DFT results

MoWTe4 in P-1, neutral Mo vacancy, 24-atom cell, from the pure elements | optB88-vdW (remark: doubtful: it includes the strain energy of another functional's geometry) | formation energy E_f 2.62 eV
chalcopyrite LiInTe2 in I-42d, neutral Li-on-In antisite, 32-atom cell, from the pure elements | DFT-LDA (remark: doubtful: it includes the strain energy of another functional's geometry) | formation energy E_f 1.38 eV
ordered Hf₀.₅Ti₀.₅N in P6̄m2, neutral nitrogen vacancy, 36-atom cell, from the pure elements | PET-OMat-S (machine-learned potential) | formation energy E_f 3.22 eV
MgZn2-type ZrRe₂, neutral rhenium vacancy (site 1 of 2), 36-atom cell, Re-rich | PET-OMat-S (machine-learned potential) | formation energy E_f 2.93 eV
HfZr₂CN₂ in P3̄m1, neutral carbon vacancy, 24-atom cell, from the pure elements | DFT (PBE) (remark: doubtful: it includes the strain energy of another functional's geometry) | formation energy E_f 1.63 eV
Ga₂InP₂As in Cm, neutral phosphorus vacancy, 30-atom cell, from the pure elements | r2SCAN meta-GGA (remark: doubtful: it includes the strain energy of another functional's geometry) | formation energy E_f 3.44 eV
Co₃NiSi₈ in Pm3̄m, neutral antisite silicon on the cobalt sublattice, 24-atom cell, from the pure elements | r2SCAN meta-GGA | formation energy E_f 3.12 eV
ScGa3O6 in Cm, neutral Ga vacancy (site 1 of 3), 30-atom cell, from the pure elements | r2SCAN meta-GGA (remark: doubtful: it includes the strain energy of another functional's geometry) | formation energy E_f 9.03 eV
LaBiI6, neutral Bi vacancy in a sheet, 32-atom cell, from the pure elements | DFT (PBE) | formation energy E_f 4.22 eV
In2AlAs3 in I-4m2, neutral As-on-Al antisite, 30-atom cell, from the pure elements | r2SCAN meta-GGA (remark: doubtful) | formation energy E_f 2.40 eV
ordered PbBr₀.₅I₁.₅ in P3m1, neutral lead vacancy (next to 3 Br and 3 I), 24-atom cell, from the pure elements | PBE+D3(BJ) | formation energy E_f 3.84 eV
SiGe in Imm2, neutral Si vacancy, under -1% of biaxial strain in the (001) plane ({100} on the underlying tetragonal axes), 32-atom cell, Si-rich | SCAN (remark: doubtful: it includes the strain energy of another functional's geometry) | formation energy E_f 2.82 eV
ordered Si₀.₈₇₅Ge₀.₁₂₅ in P4̄3m, neutral silicon vacancy (next to 1 Ge and 3 Si), 32-atom cell, Ge-rich | PET-OMat-S (machine-learned potential) | formation energy E_f 3.44 eV
Mo6InAs in Pm-3, neutral H interstitial, 32-atom cell, from the pure elements | PET-MAD-S 1.6 (machine-learned potential) | formation energy E_f 0.55 eV
WTaS₂Se₂ in P3m1, neutral antisite selenium on the tantalum sublattice, 24-atom cell, from the pure elements | PET-OMAD-S (machine-learned potential) (remark: doubtful: it includes the strain energy of another functional's geometry) | formation energy E_f 4.61 eV
ordered W₀.₅Mo₀.₅Si₂ in Cmme, neutral antisite molybdenum on the tungsten sublattice, 36-atom cell, from the pure elements | DFT (PBEsol) | formation energy E_f -0.47 eV
ordered TaBr₂.₅Cl₁.₅ in Cm, neutral bromine vacancy (site 2 of 3), 30-atom cell, from the pure elements | PBE+D3(BJ) | formation energy E_f 2.35 eV
NaSbSeTe in Pmn2₁, neutral sodium vacancy, 32-atom cell, from the pure elements | PBEsol+D3 (remark: doubtful: it includes the strain energy of another functional's geometry) | formation energy E_f 3.14 eV
Ge₇C in P4̄3m, neutral interstitial copper atom, 32-atom cell, Ge-rich | r2SCAN meta-GGA (remark: doubtful: it includes the strain energy of another functional's geometry) | formation energy E_f 1.42 eV
ordered Si₂.₅Ge₀.₅C₂ in Cm, neutral interstitial hydrogen atom, 30-atom cell, from the pure elements | r2SCAN+SOC (remark: doubtful: it includes the strain energy of another functional's geometry) | formation energy E_f 0.63 eV
V₂CoNiSi₂ in R3m, neutral antisite vanadium on the silicon sublattice (next to 1 Co and 3 Ni), 24-atom cell, from the pure elements | LAK (remark: doubtful: it includes the strain energy of another functional's geometry) | formation energy E_f 2.32 eV
HfNi₂Si₂ in I4/mmm, neutral hafnium vacancy, 25-atom cell, from the pure elements | DFT (PBEsol) | formation energy E_f 4.09 eV
Li₂ZnOSe in P4/mmm, neutral oxygen vacancy, 40-atom cell, from the pure elements | DFT (PBE) | formation energy E_f 3.94 eV
Hf2S3Se in P3m1, neutral Hf interstitial, 24-atom cell, from the pure elements | PBE+D3(BJ) (remark: doubtful) | formation energy E_f -1.58 eV
β-GaS in P6₃/mmc, neutral antisite gallium on the sulfur sublattice, 32-atom cell, S-rich | PBE+D3 (remark: doubtful: it includes the strain energy of another functional's geometry) | formation energy E_f 5.00 eV
Ti2N2O in Cmc21, neutral O vacancy, 30-atom cell, from the pure elements | DFT (PBE) | formation energy E_f 6.03 eV
Cu₃Zn in P6̄m2, neutral zinc vacancy, 36-atom cell, Zn-rich | DFT (PBE) (remark: doubtful) | formation energy E_f 0.53 eV
GeSb₂SeTe₃ in R3m, neutral antimony vacancy (next to 6 Te), under -1.5% of biaxial strain in the (0001) plane (on the ordered crystal's own axes), 28-atom cell, from the pure elements | DFT-LDA (remark: doubtful: it includes the strain energy of another functional's geometry) | formation energy E_f 1.36 eV
Hf5CN4 in I4/m, neutral C-on-N antisite, 30-atom cell, from the pure elements | DFT-LDA (remark: doubtful: it includes the strain energy of another functional's geometry) | formation energy E_f 2.36 eV
KCdSb in P4/nmm, neutral cadmium vacancy, 24-atom cell, from the pure elements | DFT-LDA (remark: doubtful: it includes the strain energy of another functional's geometry) | formation energy E_f 1.35 eV
Bi2InSbTe6, neutral Te vacancy (next to 1 Bi and 2 Sb) in a sheet, 20-atom cell, from the pure elements | DFT (PBE) (remark: doubtful) | formation energy E_f 1.06 eV
Heusler NbRu₂Al, neutral niobium vacancy, 32-atom cell, from the pure elements | SCAN (remark: doubtful: it includes the strain energy of another functional's geometry) | formation energy E_f 5.49 eV